Computed values

Q: What does rev-vdW-DF2//r²SCAN+rVV10 give for the reaction Mo(CO)6 → Mo(CO)5* + CO* at a full inhibitor layer of bis(dimethylamino)dimethylsilane (bound by SiMe2(NMe2)2 → SiC4H12N* + C2H6N*; 1.3 per nm²), less one molecule per cell, on clean (110) facet of W (1.48 nm² surface unit cell) (remark: not checked against measurements; an unconfirmed saddle)?
A: The transition-state energy referenced to the reactants at infinite separation is -4.51 eV, the ETS − EIS, with the adsorbed state as initial state (IS) is 0.05 eV and the increase in TS energy caused by the inhibitor, relative to the uninhibited surface, each at its best site is 0.34 eV.

Task: estimate the r²SCAN on r²SCAN+rVV10 geometries result for the reaction Si-O + H2O → Si-OH + H-O of one molecule with one Si-O bond in densified form of amorphous SiO2 (arithmetic mean across 3 typical bonds) (remark: barely checked against measurements; the glass is a bond-switching model; probably about 0.2 eV too low, to judge by coupled cluster on molecules; at some sites the attacked bond doesn't fully break).
Answer: transition state energy ETS (referenced to the free gas and pristine glass) 1.81 eV